| Compound | Method | Distance to the nearest N atom (at its lowest site) [Å] | Height above the clean surface's outermost atom (at its lowest site) [Å] | Bader charge (at its lowest site) [e] | Magnitude of its Hirshfeld spin moment (at its lowest site) [μB] |
|---|---|---|---|---|---|
| isolated Mg adatom on single-layer hexagonal BN | r2SCAN+rVV10 | 3.84 | 3.57 | 0.06 | 0.00 |